| Compound | Case | Method | Remark | Result |
|---|---|---|---|---|
| adsorbed CH3OH on Al-terminated NiAl(100) | - | RPBE//rev-vdW-DF2 | the same calculation in rev-vdW-DF2 missed its lab check | adsorption energy (negative values indicate binding) -0.52 eV; ΔE_form with CH4, H2O and H2 gases as the energy reference 0.77 eV |
| CH3OH(ads) on Ir(111) with an initial acetylacetonate coverage of 3.1 per nm² | 1.61 nm² cell, acac: acetylacetonate | RPBE//rev-vdW-DF2 | the same calculation in rev-vdW-DF2 missed its lab check on clean surfaces; the layer has a lower arrangement that the search missed; the search may have missed a lower arrangement of the layer | adsorption energy (negative values indicate binding) 0.07 eV |
| IrCl3 adsorbate on the Si-terminated (011) surface of IrSi (axis setting b < a < c) precovered with 7.6 Si atoms per nm² | surface cell area 1.57 nm² | optB88-vdW//rev-vdW-DF2 | the same calculation in rev-vdW-DF2 missed its lab check on clean surfaces; an adsorbed state may be short-lived; it may split as it lands | adsorption energy (negative values indicate binding) -6.41 eV |
| Al(CH3CH(CH2)CH3)2(CH2CHCH2) adsorbed at the Al termination of Ni2Al3(10-11) | - | rev-vdW-DF2 | this method missed its lab check; some starts fell apart, so it may be short-lived | adsorption energy (negative values indicate binding) -2.44 eV; formation energy with Al(s), CH4(g) and H2(g) as reference states 6.04 eV |
| RuCl2(CO)3 adsorbed on Ru(0001) precovered with 7.9 O per nm² | 1.02 nm² cell | optB88-vdW//rev-vdW-DF2 | the same calculation in rev-vdW-DF2 missed its lab check on clean surfaces | adsorption energy (negative values indicate binding) -2.76 eV |
| MgCp2 adsorbed on 4H-SiC(0001), with one H on each top Si atom | associative (non-dissociative) adsorption at 1.02 nm⁻² | HSE06-D3//r2SCAN+rVV10 | not checked against measurements | E_ads (negative for stable adsorption) -0.45 eV |
| RuO4 adsorbed on Ru/Si-terminated CsCl-type RuSi(110) precovered with 4.1 N(CH3)2 per nm² | 0.97 nm² cell | rev-vdW-DF2 | this method missed its lab check on clean surfaces; the surface itself rearranges; the layer rearranges into a higher form than its reference, and a lower one may exist; an adsorbed state may be short-lived | adsorption energy (negative values indicate binding) -4.06 eV; ΔΔE_ads vs. clean surface (positive = weaker binding) 0.68 eV |
| CoCp2 adsorbed on chlorinated rutile TiO2(110), with 2.6 terminal Cl and 2.6 bridging Cl per nm² | coverage 0.87 per nm², intact | RPBE-D3//r2SCAN+rVV10 | not checked against measurements; a self-trapped state could be lower; the gap nearly closes, so it's sensitive to the cell and method; depends on the slab's thickness | E_ads (negative for stable adsorption) -2.17 eV |
| RuO4(ads) on RuAl(110) with Al/Ru termination | - | rev-vdW-DF2 | this method missed its lab check | adsorption energy (negative values indicate binding) -6.36 eV; formation energy with Ru(s), H2O(g) and H2(g) as reference states 0.05 eV |
| HCOOH(ads) on Mo(110) with an initial acetylacetonate coverage of 2.3 per nm² | 1.75 nm² cell, acac: acetylacetonate | r2SCAN+rVV10//rev-vdW-DF2 | the same calculation in rev-vdW-DF2 missed its lab check on clean surfaces; the layer has a lower arrangement that the search missed | adsorption energy (negative values indicate binding) -1.44 eV |
| atomic Cl adsorbed on Ni-terminated δ-Ni2Si(100) (axes b < a < c) precovered with 9.6 O per nm² | 1.05 nm² cell | rev-vdW-DF2 | this method missed its lab check on clean surfaces; the surface itself rearranges; the layer rearranges into a lower form than its reference; may include a further rebuilding of the surface | adsorption energy (negative values indicate binding) -3.45 eV; ΔΔE_ads vs. clean surface (positive = weaker binding) 0.11 eV |
| Rh(100) with adsorbed NH3 | - | optB88-vdW//rev-vdW-DF2 | the same calculation in rev-vdW-DF2 missed its lab check | adsorption energy (negative values indicate binding) -1.16 eV |
| ClF3 on the bare InP(110) surface | associative (non-dissociative) adsorption at 0.68 nm⁻² | rev-vdW-DF2//r2SCAN+rVV10 | the same calculation in r2SCAN+rVV10 missed its lab check; at best metastable, as a reacted form is lower in r2SCAN+rVV10 | E_ads (negative for stable adsorption) -1.46 eV |
| SiH2Cl2 adsorbed on fluorinated bixbyite In2O3(111) with 10.1 F per nm² | associative (non-dissociative) adsorption at 0.56 nm⁻² | RPBE-D3//r2SCAN+rVV10 | not checked against measurements; one of several forms of this termination; at best metastable, as a reacted form is lower in r2SCAN+rVV10 | E_ads (negative for stable adsorption) -0.28 eV |
| CH4 adsorbate on the CoSi(100) slab with mixed Co–Si termination and a pre-existing adlayer of 6.8 CH3 units per nm² | surface cell area 1.17 nm² | RPBE//rev-vdW-DF2 | the same calculation in rev-vdW-DF2 missed its lab check on clean surfaces | adsorption energy (negative values indicate binding) 0.13 eV; ΔΔE_ads vs. clean surface (positive = weaker binding) 0.00 eV |
| NH2 adsorbed on clean zinc-blende ZnS(110) | associative (non-dissociative) adsorption at 0.82 nm⁻² | rev-vdW-DF2//r2SCAN+rVV10 | the same calculation in r2SCAN+rVV10 missed its lab check | E_ads (negative for stable adsorption) -1.21 eV |
| HI/MoSi2(110) (tetragonal phase, Mo/Si-terminated) | - | rev-vdW-DF2 | this method missed its lab check | adsorption energy (negative values indicate binding) -0.81 eV |
| CH4* on CH3-precovered Si-terminated t-WSi2(112) (4.8 CH3 per nm²) | surface cell area 1.24 nm² | rev-vdW-DF2 | this method missed its lab check on clean surfaces | adsorption energy (negative values indicate binding) -0.13 eV; ΔΔE_ads vs. clean surface (positive = weaker binding) 0.02 eV |
| Al(CH3CH(CH2)CH3)2F adsorbed on Al-terminated D023-ZrAl3(110) | - | rev-vdW-DF2 | this method missed its lab check; some starts fell apart, so it may be short-lived | adsorption energy (negative values indicate binding) -1.78 eV; E_f (vs. Al(s), CH4(g), HF(g), H2(g)) 2.02 eV |
| Si2Cl6* on Si-terminated CoSi2(111) precovered by PF3* at 1.8 nm⁻² | surface cell area 1.12 nm² | RPBE//rev-vdW-DF2 | the same calculation in rev-vdW-DF2 missed its lab check on clean surfaces | adsorption energy (negative values indicate binding) 0.32 eV; ΔΔE_ads vs. clean surface (positive = weaker binding) -0.05 eV |
| SiH3CH3* on TaSi2(10-12) (Si-terminated) with 9.2 Cl per nm² pre-adsorbed | surface cell area 1.53 nm² | r2SCAN+rVV10//rev-vdW-DF2 | the same calculation in rev-vdW-DF2 missed its lab check on clean surfaces; the surface itself rearranges; the layer has a lower arrangement that the search missed; may include a further rebuilding of the surface; the layer is metastable | adsorption energy (negative values indicate binding) -0.25 eV |
| AlH(CH3)2 adsorbed on Al/Ir-terminated IrAl(110) precovered with 15.6 Ir per nm² | 1.02 nm² cell | r2SCAN+rVV10//rev-vdW-DF2 | the same calculation in rev-vdW-DF2 missed its lab check on clean surfaces; a bond is so stretched that an adsorbate may be little more than its pieces; a pose with a barely broken bond is lower; an adsorbed state may be short-lived; it may split as it lands | adsorption energy (negative values indicate binding) -3.77 eV |
| InMe3 adsorbed on Si(111), with one OH on each top Si atom | associative (non-dissociative) adsorption at 0.87 nm⁻² | HSE06-D3//r2SCAN+rVV10 | not checked against measurements; an idealized termination; at best metastable, as a reacted form is lower in r2SCAN+rVV10 | E_ads (negative for stable adsorption) -0.85 eV |
| TaI5* on Al-terminated Al3Ta(110) precovered by CH3* at 7.2 nm⁻² | surface cell area 1.4 nm² | rev-vdW-DF2 | this method missed its lab check on clean surfaces; the layer has a lower arrangement that the search missed | adsorption energy (negative values indicate binding) -0.58 eV |